With PET-OMat-S+D3(BJ) (machine-learned potential), we obtain for a 2D sheet of SbScSe2Te (R3m) (1 layer) an energy of cleavage of 0.5 J m-2.

With SevenNet-0+D3(BJ) (machine-learned potential), we obtain for a 2D sheet of tungsten sulfoselenide (C2/m) (3 layers) an energy of cleavage of 0.5 J m-2.

With PBE+D3(BJ), we obtain for a 2D sheet of niobium dioxide (P6_3/mmc) (3 layers) an energy of cleavage of 0.5 J m-2.

Calculations on a 2D sheet of ordered Bi2S0.5Se2.5 (C2/m) (2 layers) with PBE+D3(BJ) yield an energy of cleavage of 0.4 J m-2.

With LDA, we obtain for a 2D sheet of TaHfSe4 (P2/m) (4 layers) an energy of cleavage of 0.4 J m-2.

With PBE+D3(BJ), we obtain for a 2D sheet of BiAuAsCl (R3m) (1 layer) an energy of cleavage of 0.5 J m-2.

Calculations on a 2D sheet of chromium sulfur bromide (Pmmn) (2 layers) with LDA yield an energy of cleavage of 0.2 J m-2.

Calculations on a 2D sheet of tungsten trisulphide (P4/ncc) (2 layers) with rev-vdW-DF2 yield an energy of cleavage of 0.3 J m-2.

With MACE-MPA-0+D3(BJ) (machine-learned potential), we obtain for a 2D sheet of MoSeTe (R3m) (4 layers) an energy of cleavage of 0.6 J m-2.

Calculations on a sheet of Fe2PBr (P4mm) (3 layers) with rev-vdW-DF2 yield an energy of cleavage of 0.5 J m-2.

Calculations on a 2D sheet of ordered MoS0.5Se1.5 (Pmn2_1) (1 layer) with r2SCAN+D3(BJ) yield an energy of cleavage of 0.4 J m-2.

With MACE-MPA-0+D3(BJ) (machine-learned potential), we obtain for a sheet of Y2Bi2Se3Te3 (Cm) (2 layers) an energy of cleavage of 0.5 J m-2.

With PET-OMat-S (machine-learned potential), we obtain for a 2D sheet of boron nitride (P-6m2) (1 layer) (remark: doubtful: it includes the strain energy of another functional's geometry) an energy of cleavage of -0.1 J m-2.

With PBE+D3(BJ), we obtain for a 2D sheet of bismuth telluride chloride (P6_3mc) (1 layer) an energy of cleavage of 0.3 J m-2.

With PBE+D3(BJ), we obtain for a 2D sheet of Mo2W2STe7 (Pm) (2 layers) an energy of cleavage of 0.6 J m-2.

Calculations on a sheet of W2MoS4Se2 (Cm) (1 layer) with PBE+D3(BJ) yield an energy of cleavage of 0.6 J m-2.

Calculations on a 2D sheet of α-stannous oxide (1 layer) with PBE+D3(BJ) yield an energy of cleavage of 0.5 J m-2.

Calculations on a sheet of HfSSe (P21/m) (2 layers) with r2SCAN+D3(BJ) yield an energy of cleavage of 0.3 J m-2.

Calculations on a 2D sheet of NbOBrI (C2) (2 layers) with PBE+D3(BJ) yield an energy of cleavage of 0.3 J m-2.

Calculations on a 2D sheet of GeBiSbTe4 (R3m) (1 layer) with SCAN (remark: doubtful: it includes the strain energy of another functional's geometry) yield an energy of cleavage of 0.1 J m-2.

With rev-vdW-DF2, we obtain for a 2D sheet of alpha-germanium monoselenide (3 layers) (remark: doubtful) an energy of cleavage of 0.5 J m-2.

Calculations on a 2D sheet of Cd2MgCl6 (P-31m) (1 layer) with r2SCAN+D3(BJ) yield an energy of cleavage of 0.2 J m-2.

With PBE+D3(BJ), we obtain for a 2D sheet of antimony(III) phosphate (P2_1/m) (2 layers) an energy of cleavage of 0.6 J m-2.

With PBE+D3(BJ), we obtain for a 2D sheet of InBiTe3 (C2/m) (1 layer) an energy of cleavage of 0.5 J m-2.